First-principles data

compound	symmetry	system	functional	remark	result
antipolar orthorhombic (Pbca) Hf0.5Zr0.5O2 with Sn on 6.25% of the cation sites and uncompensated vacancies on 3.12% of the O sites	-	stress-free, one quasi-random Hf15Zr15Sn2O62 cell	HSE06 on r2SCAN+rVV10 geometries	not checked against measurements	calculated electronic band gap (counting any defect levels) 3.63 eV
perovskite SrHfO3 with 1 Sc for Hf and 1 Ta for Hf in 8 formula units	-	lowest arrangement found, stress-free, space group P-1	r2SCAN+rVV10	not checked against measurements	calculated electronic band gap 4.01 eV
cobalt(III) fluoride	R-3c, rhombohedral	-	r2SCAN+rVV10//rev-vdW-DF2	open d shells are described poorly without a U; on a k-mesh that can miss the band edges	calculated electronic band gap 1.77 eV
cation-codoped polar orthorhombic Hf0.5Zr0.5O2 containing Lu (12.5% of cation sites) and Ta (12.5% of cation sites)	-	σ = 0, single SQS configuration, Hf12Zr12Lu4Ta4O64	DFT-HSE06	not checked against measurements	calculated electronic band gap (counting any defect levels) 5.25 eV